hybrid DFT (HSE06) gives Be_Ga in GaInZnO4 [No. 160] a nearest-neighbour Be–O distance, charge state +1 of 1.62 Å, a displacement of Be from the lattice site in charge state +1 of 0.39 Å, a nearest-neighbour Be–O distance, charge state 0 of 1.61 Å, a displacement of Be from the lattice site in charge state 0 of 0.41 Å, a nearest-neighbour Be–O distance, charge state -1 of 1.62 Å and a displacement of Be from the lattice site in charge state -1 of 0.38 Å. ωB97X-D3(BJ) gives gaseous WHCl2 (name: dichlorohydridotungsten) a mode 1 harmonic frequency (6 modes sorted low to high) of 85 cm-1, a mode 2 harmonic frequency (6 modes sorted low to high) of 88 cm-1, a mode 3 harmonic frequency (6 modes sorted low to high) of 398 cm-1, a mode 4 harmonic frequency (6 modes sorted low to high) of 409 cm-1, a mode 5 harmonic frequency (6 modes sorted low to high) of 625 cm-1 and a mode 6 harmonic frequency (6 modes sorted low to high) of 2006 cm-1. optB88-vdW//r2SCAN+rVV10 gives the reaction O-H* + Ge2H6 → O-GeH3* + GeH4 on methylated amorphous SiO2 with 2.8 × 10¹⁴ Si-CH3/cm² and 1.4 × 10¹⁴ OH/cm² (SiOCH model) (cell footprint 1.45 nm²) (remark: not checked against measurements; one patch of a glass that a learned potential made; the slab may have a lower form) a reaction energy before product desorption, relative to the separated reactants of -0.59 eV, a reaction energy to the fully separated products, referenced to the separated reactants of -0.14 eV and a gaseous product desorption energy of 0.45 eV. detailed balance with unit sticking on r2SCAN+rVV10//rev-vdW-DF2 predicts that Si2H6 adsorbed on Si-terminated TiSi(210) (axes b < c < a) (remark: the same calculation in rev-vdW-DF2 missed its lab check on binding energies; an adsorbate has partly split) has a desorption rate constant at 200 °C, log10(k/s⁻¹) of -2.8, a desorption rate constant at 300 °C, log10(k/s⁻¹) of 0.8 and a desorption rate constant at 400 °C, log10(k/s⁻¹) of 3.3. rev-vdW-DF2 gives TiF4 on TiN(111) with surface NH groups at full coverage in the next nitrogen lattice positions (coverage 1.08 × 10¹⁴ cm⁻², molecular state) (remark: an idealized termination) a shortest bond length between an Ti atom of the adsorbate and an N atom of the surface of 1.99 Å. LAK on r2SCAN geometries predicts that a Ga atom (with a share of the trapped electrons; neighbours O at 1.84, 1.86 and 1.94 Å; nearest metal Ga at 2.47 Å; 2.68 Å from the defect) at an O vacancy holding one H (charge -1; as H on metal; the missing O was bonded to 1 In, 1 Ga and 2 Zn; nearest metals In at 1.8 Å, Zn at 2.0 Å, Zn at 2.3 Å, Ga at 2.7 Å and Ga at 3.5 Å) in amorphous oxide with a metal composition of In:Ga:Zn = 2:1:1 (remark: such values missed their lab check; a learned potential made the glass; it may ionize in a larger cell; metals trap two of the electrons, and in HSE06 such forms are almost never as stable as charge +1) has a ⁷¹Ga NMR quadrupolar coupling parameter C_Q of 24.8 MHz and a η (EFG) of 0.43. DFT (r2SCAN) predicts that the N_O-v_O associate in monoclinic HfO2 (net charge +3, at the O lattice position having 3 Hf atoms 2.04 to 2.14 Å away) (remark: such values missed their lab check) has an initial-state shift in O 1s core-electron binding energy (ΔCEBE) from its perfect-crystal value, for a single atom 3.3 Å from the defect center of 0.81 eV, an initial-state shift in O 1s core-electron binding energy (ΔCEBE) from its perfect-crystal value, for a single atom 3.5 Å from the defect center of 0.68 eV, an initial-state O 1s ΔBE referenced to the defect-free host (1 atom, distance to defect center 3.7 Å, algebraic minimum over 2 nonequivalent sites at that distance) of 0.59 eV, an initial-state ΔEB(O 1s) w.r.t. perfect crystal (one atom at r = 3.7 Å from defect center, higher-valued of 2 site types at this r) of 0.73 eV, an initial-state shift in O 1s core-electron binding energy (ΔCEBE) from its perfect-crystal value, for a single atom 3.9 Å from the defect center of 0.54 eV and an initial-state shift in O 1s core-electron binding energy (ΔCEBE) from its perfect-crystal value, for a single atom 4.4 Å from the defect center of 0.71 eV. HSE06 (relaxed in HSE06) predicts that H_i defect in amorphous In-Zn oxide, cation ratio In:Zn = 1:1 (remark: a learned potential made the glass; not checked against measurements; the RPA puts such levels lower in energy) has a (+1/-1) transition level standard deviation over samples (most stable site per charge, only hydride configurations in the -1 state) of 0.14 eV. rev-vdW-DF2 gives AlH(CH3)2 adsorbed on Al-terminated θ-CuAl2(001) precovered with 21.9 Cu per nm² (1.46 nm² cell) (remark: this method missed its lab check on clean surfaces; the surface itself rearranges; the layer rearranges into a lower form than its reference; it may split as it lands; the layer has a lower arrangement that the search missed; the layer is metastable) an energy of adsorption (negative = exothermic) of -2.38 eV and a ΔΔE_ads vs. clean surface (positive = weaker binding) of -0.85 eV. ωB97M-V/SMD//B3LYP-D4 with no outer waters and a literature proton hydration energy predicts that the dissociation of [Cu(C3H3O4)(H2O)4]⁺ into [Cu(C3H2O4)(H2O)3], H2O and H⁺ in water (ligand, in any protonation state: malonate) (remark: this method missed its lab check; the method's mean absolute error on like measurements is 4.1 log units) has a −log Ka at 25 °C of -3.5 and a ΔrG° at 25 °C of -20.2 kJ mol⁻¹. rev-vdW-DF2 gives the band of the rock of CH3 bonded to Si (mixed with the wag of SiH2 bonded to C and Ge; 2 modes per cell) at the reacting site after the step SiH3CH3(g) → SiH2CH3* + H* (at neighbouring atoms of two dimers in one row (bare Ge and bare Ge)) on clean Si(001)-2×1 (2.4 nm² cell) (remark: the product may have lower forms) an intensity-weighted band center in the harmonic approximation of 830 cm-1. r2SCAN+rVV10 predicts that Pca2_1 Hf0.5Zr0.5O2:(Gd,Ga) with 6.25% Gd and 6.25% Ga on the cation sublattice and 3.12% charge-compensating V_O on the O sublattice (stress-free, one Hf14Zr14Gd2Ga2O62 SQS, most favourable unconstrained ferroelectric reversal path identified in a cell of 32 f.u.) (remark: 4f levels left out) has a volume per cation site at the transition state of 33.57 Å3 and a calculated VBM–CBM gap (at the transition state) of 3.90 eV. TASK on r2SCAN geometries gives F-43m SiGe containing 3.7×10²⁰ cm⁻³ of Bi_Si defects (1.56% of Si sites) (atomically ordered alloy, neutral dopants on a regular lattice, r2SCAN cell of the dopant-free crystal, SOC off) (remark: the same calculation in HSE06 missed its lab check) an optical effective mass for the same electron doping modeled by a rigid Fermi-level shift in the undoped host of 0.323 m_e and a bare plasma frequency ωp of the pristine host under rigid-band n-type doping to the same carrier density of 1.25 eV. r2SCAN-D4//ωB97X-D3(BJ) predicts that the gas-phase dissociative electron attachment e⁻ + Nb(NtBu)Cl → Nb(NtBu)⁻ + Cl (remark: not checked against measurements) has a thermochemical onset at 0 K of 4.04 eV. DFT (r2SCAN) gives the F_O-v_O associate in ZnO (charge state +1) a net atomic charge from Bader analysis for one Zn atom 1.2 Å from the center of the defect of 0.81 e, a net atomic charge from Bader analysis for one Zn atom 2.3 Å from the center of the defect of 1.27 e, an average net Bader charge of 2 zinc atoms at a distance of 2.4 Å from the defect centre of 0.99 e, an average net Bader charge of 4 oxygen atoms at a distance of 2.7 Å from the defect centre of -1.27 e, a q_Bader(Zn) for one atom 3.3 Å from the defect center (lower of 2 distinct values at this distance) of 1.04 e and an average Bader charge of 2 Zn atoms 3.3 Å from the defect center (higher-valued of 2 types at that distance) of 1.28 e. transition-state theory on optB88-vdW//r2SCAN+rVV10 gives the reaction O-H* + HfI4 → O-HfI3* + HI on Cu2O(100) model of the Cu native oxide, with 5.6 bridging OH sites per nm² (lateral cell area 1.43 nm², under 10 Pa of gas) (remark: r2SCAN+rVV10 missed its lab check on sticking probabilities; includes a rearrangement of the surface; with estimated vibrations) a lg(k/s⁻¹) for the reaction starting from the adsorbed state, 250 °C of 2.3. r2SCAN+rVV10 with HSE06 band edges gives interstitial As in Ge4Se3S [P-1] (an ordered alloy, with the pure elements as reservoirs) (remark: a lower state may be missing; not checked against measurements) a formation energy with the Fermi level at midgap of 1.32 eV and a defect charge state q (EF at midgap) of -1 e. r2SCAN + T-matrix and Boltzmann transport predicts that Mn at the C position in β-SiC (charge +1, 2 unpaired electrons, Mn relaxed off the site, like an interstitial beside a vacancy, no free-carrier scattering, 1e20 defects/cm³) (remark: this method missed its lab check on dopants that give free carriers; leaves out scattering by the defect's spin or reorientation; may not be converged in the phonon mesh) has a κL (300 K, defect mass perturbation only) of 279 W m⁻¹ K⁻¹. PBE0-D3(BJ)//ωB97X-D3(BJ) gives the gas-phase dissociative ionization e⁻ + InH(NH2) → InH + NH2⁺ + 2 e⁻ (remark: not checked against measurements) a thermochemical onset at 0 K of 12.73 eV. HSE06+rVV10 on r2SCAN+rVV10 geometries predicts that one Re atom on a free-standing pristine WSe2 monolayer with the trigonal prismatic 1H structure (remark: not checked against measurements; a trap on the path costs more to leave) has a through-sheet diffusion barrier from where the atom lands of 0.07 eV. ωB97M(2)//PBE0-D3(BJ) gives the gas-phase reaction PH2(OiPr) → PH3 + Me2CO (remark: not checked against measurements) a ΔrH(298 K) of 43.6 kJ mol⁻¹. rev-vdW-DF2 predicts that surface decomposition of MoI4* to MoI3* + I* on the Si termination of tetragonal-phase MoSi2(112) (remark: this method missed its lab check; it probably has a faster way to split; no saddle, as the path falls straight to the products; further bonds break past the saddle; the top lies below the separated reactants or products) has an E_max(proposed path) − E(adsorbed reactant) of -0.02 eV and a maximum energy along the proposed reaction path, relative to the gas-phase reactant of -3.45 eV. DFT (r2SCAN) predicts that Co at the Σ27(115)[1-10] STGB in fcc Cu (replacing the most tightly squeezed copper atom, one solute atom for every 1.00 nm²) (remark: this method missed its lab check) has an energy of the segregated solute minus that of the solute on a substitutional site in bulk Cu of 0.13 eV. HSE06-D3(BJ)//r2SCAN+rVV10 gives the reaction Ga* + F* + Hacac(g) → Ga(acac)* + HF(g) at the added Ga atom (originally bonded to 6 F) on GaF3(01-12) with one added GaF3 unit (2.01 nm² cell) (remark: not checked against measurements) a reaction energy of the ligand uptake step of -0.75 eV. PBE0-D3(BJ)/SMD//B3LYP-D4 predicts that the aqueous cleavage of the Si-O bond of Si(OSiH3)2(CH3)-OSiH3 (a cluster model of a low-k organosilicate) by HCl (3 further explicit waters, etchant at 1 mol/L, its parts already together, direct path with no adduct) (remark: this method missed its lab check; the change with temperature is unreliable) has a log10 of the per-bond transition state theory rate in s⁻¹ at 80 °C with 1 M preformed etchant complex of -3.0. CCSD(T)//ωB97X-D3(BJ) predicts that the gas-phase oxidative addition of SiH4 to PtCl2(CO) to form PtH(SiH3)Cl2(CO) (remark: the same calculation in ωB97M-V missed its lab check on activation energies; part of the path wasn't followed, so the barrier may be higher; its basis overbinds saddles with such heavy atoms, so the barrier is probably too low) has a TS enthalpy at 298 K relative to separated reactants (singlet pathway, step 2 of 2) of -100.8 kJ mol⁻¹. rev-vdW-DF2 predicts that atomic Ni adsorbed on Al/Ni-terminated NiAl(110) precovered with 4.3 CN per nm² (0.94 nm² cell) (remark: the search may have missed a lower arrangement of the layer) has a net charge of the adsorbed species by Bader analysis of 0.02 e, a Δφ on adsorption of 0.04 eV and a highest harmonic vibrational frequency of the adsorbate of 344 cm-1. DFT (r2SCAN) predicts that a threefold-coordinated N with a dangling bond (bonded to two Ga and one Al) near Si3N4/Al0.25Ga0.75N interfaces on polar Al0.25Ga0.75N faces (0.8 Å into the Al0.25Ga0.75N from interface 2, the N face, (000-1), of Al0.25Ga0.75N against Si3N4, total charge 0, reaction: N• + H2 → N-H + H) (remark: one path at one site in one model; the released atom ends up bonded, not free; more than one step, with one saddle converged; only H's modes are counted; not checked against measurements) has a vibrational zero-point term in the forward activation barrier for ¹H of -0.046 eV, a change in forward barrier height due to zero-point energy, deuterated of -0.033 eV, a ZPE correction to the reverse activation energy (H) of -0.204 eV, a ΔE_ZPE,rev (D) of -0.144 eV, a zero-point energy of the products minus that of the reactants, with hydrogen of 0.157 eV and a difference in zero-point energy between products and reactants, with deuterium of 0.111 eV. DD-r2SCAN gives a substitutional vanadium impurity at the indium site in c-In2O3 (most favourable atomic arrangement for each defect charge) (remark: not checked against measurements) a relaxation volume of the defect with charge 0 of -6.6 Å3. ωB97M-V/C-PCM//B3LYP-D4 gives the oxidation of the Ge–Si bond in Ge(OSiH3)(SiH3)2-SiH3 (a cluster model of native-oxide-covered SiGe) by aqueous H2O2 (microsolvated by 3 additional H2O, c(etchant) = 1 mol/L, oxidation in multiple steps) (remark: this method missed its lab check) a complexation free energy at 25 °C (reactant complex minus separated reactants) of 38.3 kJ mol⁻¹, an IM1 Gibbs energy minus the sum of the isolated reactant Gibbs energies (bond unbroken, T = 25 °C) of 81.5 kJ mol⁻¹, a Gibbs free energy of the second intermediate (bond cleaved, nothing in its place) relative to the separated reactants at 25 °C of 68.4 kJ mol⁻¹, a Gibbs energy of the third transition state relative to the separated reactants (Ge-O forms, O-O breaks and 2 H transfers, 25 °C) of 108.0 kJ/mol and a free energy of the product complex with respect to the isolated reactants at 25 °C of -413.6 kJ mol⁻¹. HSE06 (relaxed in HSE06) predicts that an O vacancy with two H inside, in amorphous InZnO (cation ratio In:Zn = 1:5) (remark: a learned potential made the glass; not checked against measurements; in r2SCAN it would probably ionise first at some sites; a larger cell would probably lower r2SCAN's barrier at most sites) has a SD across sites of the minimum activation barrier for one-step recombination of two metal-bound H into H2 (charge state 0) of 0.24 eV. BEEF-vdW on rescaled rev-vdW-DF2 geometries gives atomic N on the Si-terminated tetragonal WSi2(112) surface (nitrogen in the energetically favored site, area density 1.2 nm⁻²) (remark: the same calculation in rev-vdW-DF2 missed its lab check on pure metals) a N chemisorption energy (gas ref. NH3 − 3/2 H2, exothermic negative) of -0.04 eV.